We ran r²SCAN on $\mathrm{Zr_{Y}}$–$\mathrm{V_{O}}$ in cubic Y$_{2}$O$_{3}$ in #206 (charge +1, on the Y site with 6 O at 2.25 to 2.33 Å, atom: Y with 5 O at 2.23 to 2.29 Å, 2.3 Å from the defect) and found that its ground-state q$_{Bader}$(Y) is 2.08 e and its Δq$_{Bader}$(Y) relative to the pristine bulk is -0.13 e.